Computed values

wurtzite GaN alloyed with Ca and Zr at 16.7% and 16.7% of the cation sites, respectively ((0001) film at +2% biaxial strain, one quasi-random Ga32Ca8Zr8N48 cell, single domain) was studied in r2SCAN (remark: the same calculation in r2SCAN+rVV10 missed its lab check), where its effective piezoelectric coefficient d33,f of a clamped film along the film normal equals 9.79 pm/V. Within r2SCAN, wurtzite ZnO containing 8.33 at.% beryllium relative to total cations ((0001) film at +3% biaxial strain, one quasi-random Zn44Be4O48 cell, single domain) (remark: the same calculation in r2SCAN+rVV10 missed its lab check) is found to have an effective piezoelectric coefficient d33,f of a clamped film along the film normal of 9.91 pm/V. wurtzite GaN alloyed with Zn and Zr at 8.33% and 8.33% of the cation sites, respectively ((0001) film at +2% biaxial strain, one quasi-random Ga40Zn4Zr4N48 cell, single domain) was studied in LDA (remark: the same calculation in r2SCAN+rVV10 missed its lab check), where its effective piezoelectric coefficient d33,f of a clamped film along the film normal equals 5.20 pm/V. polar orthorhombic HfO2 (space group 29) with cation-site Ba at 6.25% and compensating O vacancies on 3.12% of the O sublattice ((001) film at -2% biaxial strain, one quasi-random Hf30Ba2O62 cell, single domain, axis 1 the long one and 3 along the polarization as counted from fluorite) was studied in PBEsol (remark: not checked against measurements), where its effective piezoelectric coefficient d33,f of a clamped film along the film normal equals -2.64 pm/V.